- MnNi4Zn in C2/m: r2SCAN with spin–orbit coupling μ_orb of Mn (spins ∥ [1 0 0.81]) 0.014 Bohr magnetons, μ_orb of Mn (spins ∥ [−0.14 0 1]) 0.021 Bohr magnetons
- Fr2MnS2 in Ibam: r2SCAN with spin–orbit coupling m_orb(Mn) for M ∥ b 0.005 Bohr magnetons, Mn orbital moment for magnetization along the a axis 0.005 Bohr magnetons
- MnCo2Ni8 in C2/m: r2SCAN with spin–orbit coupling m_orb(Mn) for M ∥ b 0.017 Bohr magnetons, μ_orb of Mn (spins ∥ [1 0 0.28]) 0.016 Bohr magnetons, μ_orb of Co (spins ∥ [1 0 0.28]) 0.084 Bohr magnetons
- VNiIrGa in I-4m2: r2SCAN with spin–orbit coupling vanadium orbital moment m_orb for S ∥ c 0.016 Bohr magnetons, nickel orbital moment m_orb for S ∥ c 0.017 Bohr magnetons, gallium orbital moment m_orb for S ∥ c -0.004 Bohr magnetons, V orbital moment for magnetization along the a axis 0.003 Bohr magnetons, Ga orbital moment for magnetization along the a axis 0.000 Bohr magnetons
- Ta4MnGe in P4/mcc: r2SCAN with spin–orbit coupling manganese orbital moment m_orb for S ∥ c -0.017 Bohr magnetons
- ScNi12 in I4/mmm: r2SCAN with spin–orbit coupling scandium orbital moment m_orb for S ∥ c -0.006 Bohr magnetons, Sc orbital moment for magnetization along the a axis -0.006 Bohr magnetons
- CuInCrS4 in Imma: r2SCAN with spin–orbit coupling Cr orbital moment for magnetization along the a axis -0.017 Bohr magnetons, chromium orbital moment m_orb for S ∥ c -0.018 Bohr magnetons
- MnVCl6 in P1: r2SCAN with spin–orbit coupling μ_orb of Mn (spins ∥ [1 −0.76 −0.68]) -0.005 Bohr magnetons, μ_orb of V (spins ∥ [1 −0.76 −0.68]) -0.013 Bohr magnetons, μ_orb of Mn (spins ∥ [0.59 −0.64 1]) 0.005 Bohr magnetons, μ_orb of V (spins ∥ [0.59 −0.64 1]) -0.035 Bohr magnetons
- YFeCo in Imma: r2SCAN with spin–orbit coupling m_orb(Y) for M ∥ b -0.010 Bohr magnetons, m_orb(Fe) for M ∥ b 0.054 Bohr magnetons, yttrium orbital moment m_orb for S ∥ c -0.011 Bohr magnetons, iron orbital moment m_orb for S ∥ c 0.054 Bohr magnetons
- low-temperature phase manganese bismuthide in P63/mmc: r2SCAN with spin–orbit coupling bismuth orbital moment m_orb for S ∥ c 0.055 Bohr magnetons, Bi orbital moment for magnetization along the a axis 0.067 Bohr magnetons
- FeBrCl2 in Imma: r2SCAN with spin–orbit coupling m_orb(Fe) for M ∥ b 0.072 Bohr magnetons, m_orb(Br) for M ∥ b 0.026 Bohr magnetons, m_orb(Cl) for M ∥ b 0.004 Bohr magnetons, μ_orb of Fe (spins ∥ [1 0 0.03]) 0.059 Bohr magnetons, μ_orb of Br (spins ∥ [1 0 0.03]) 0.025 Bohr magnetons
- Mn2Rh3In in Cmmm: r2SCAN with spin–orbit coupling m_orb(Mn) for M ∥ b 0.018 Bohr magnetons, Mn orbital moment for magnetization along the a axis 0.022 Bohr magnetons
- V5W4Mn in P4/mmm: r2SCAN with spin–orbit coupling manganese orbital moment m_orb for S ∥ c 0.013 Bohr magnetons, Mn orbital moment for magnetization along [110] 0.018 Bohr magnetons
- RbAg2FeV2O8 in P-3: r2SCAN with spin–orbit coupling μ_orb of Fe (spins ∥ [0.03 0.02 1]) 0.013 Bohr magnetons, μ_orb of Fe (spins ∥ [1 0 −0.01]) 0.016 Bohr magnetons
- Co3Ir2 in C2/m: r2SCAN with spin–orbit coupling Ir orbital moment for magnetization along [1 0 −1] 0.061 Bohr magnetons, m_orb(Ir) for M ∥ b 0.075 Bohr magnetons
- Li2RuBr6 in P-31m: r2SCAN with spin–orbit coupling μ_orb of Ru (spins ∥ [−0.02 0 1]) 0.188 Bohr magnetons, μ_orb of Br (spins ∥ [−0.02 0 1]) 0.010 Bohr magnetons, μ_orb of Ru (spins ∥ [1 0 0.02]) 0.191 Bohr magnetons, μ_orb of Br (spins ∥ [1 0 0.02]) 0.009 Bohr magnetons
- Sc2NbCo2 in Immm: r2SCAN with spin–orbit coupling μ_orb of Sc (spins ∥ [1 0 0.07]) -0.004 Bohr magnetons, μ_orb of Co (spins ∥ [1 0 0.07]) 0.032 Bohr magnetons, μ_orb of Sc (spins ∥ [−0.36 0 1]) -0.001 Bohr magnetons, μ_orb of Co (spins ∥ [−0.36 0 1]) 0.022 Bohr magnetons
- Fe2RhPd in P4/mmm: r2SCAN with spin–orbit coupling iron orbital moment m_orb for S ∥ c 0.068 Bohr magnetons, rhodium orbital moment m_orb for S ∥ c 0.068 Bohr magnetons, palladium orbital moment m_orb for S ∥ c 0.042 Bohr magnetons, Fe orbital moment for magnetization along the a axis 0.065 Bohr magnetons, Rh orbital moment for magnetization along the a axis 0.060 Bohr magnetons, Pd orbital moment for magnetization along the a axis 0.034 Bohr magnetons
- Hf6MnBi2 in P-62m: r2SCAN with spin–orbit coupling manganese orbital moment m_orb for S ∥ c -0.036 Bohr magnetons
- MnNi8Al2 in C2/m: r2SCAN with spin–orbit coupling μ_orb of Mn (spins ∥ [−0.19 0 1]) 0.015 Bohr magnetons, μ_orb of Mn (spins ∥ [0.70 0 1]) 0.018 Bohr magnetons
- CrRuAs2 in Pmn21: r2SCAN with spin–orbit coupling Cr orbital moment for magnetization along the a axis 0.015 Bohr magnetons, Ru orbital moment for magnetization along the a axis 0.010 Bohr magnetons, chromium orbital moment m_orb for S ∥ c 0.009 Bohr magnetons
- MnRhPt3 in Cmcm: r2SCAN with spin–orbit coupling m_orb(Mn) for M ∥ b 0.035 Bohr magnetons, m_orb(Rh) for M ∥ b 0.021 Bohr magnetons, manganese orbital moment m_orb for S ∥ c 0.034 Bohr magnetons, rhodium orbital moment m_orb for S ∥ c 0.002 Bohr magnetons
- La2MnIr2 in Immm: r2SCAN with spin–orbit coupling μ_orb of Mn (spins ∥ [0.77 1 0]) 0.025 Bohr magnetons, μ_orb of Ir (spins ∥ [0.77 1 0]) 0.011 Bohr magnetons
- CaCrCuAs2 in I-4m2: r2SCAN with spin–orbit coupling chromium orbital moment m_orb for S ∥ c -0.014 Bohr magnetons, arsenic orbital moment m_orb for S ∥ c 0.002 Bohr magnetons, Cr orbital moment for magnetization along the a axis -0.015 Bohr magnetons, As orbital moment for magnetization along the a axis 0.004 Bohr magnetons